Calculated properties

r2SCAN+rVV10 predicts that a wurtzite Al$_{0.67}$Sc$_{0.33}$N(0001) thin film sandwiched between VN(001) electrodes under short-circuit conditions (8 cation planes thick, ordered alloy with zigzag chains of the rarer cation, rock-salt VN strained to fit the film, abrupt single-domain model, at the interface that the polarization points away from) (remark: not checked against measurements) has an interfacial Sc–V contact density (Sc in the film, V in the electrode) of 12.1 per nm², a min. contact length (film Sc to electrode V) of 2.90 angstrom, a mean interfacial bond length between film Sc and electrode V of 3.16 angstrom, an interfacial Al–V contact density (Al in the film, V in the electrode) of 14.5 per nm², a min. contact length (film Al to electrode V) of 3.00 angstrom and a mean interfacial bond length between film Al and electrode V of 3.13 angstrom.